1. SnZrPb2O7 (C2): LAK hole eff. mass (directional harmonic avg.) 2.224 m₀
2. Sn2PbSi (P3m1): HSE03 atomic volume 33 Å³/atom
3. cubic cadmium peroxide (Pa-3), -1.2% biaxial strain in the (110) plane: vdW-DF-C09 atomic volume 12 Å³/atom
4. Zr2Se (P63/mmc): r²SCAN cell length a 3.510 Å, c lattice constant 12.34 Å, density 6.597 g/cm3, mean NN distance 2.775 Å, minimum distance from Zr to its nearest neighbors 2.775 Å, maximum first-shell Zr–neighbour separation r_max 2.775 Å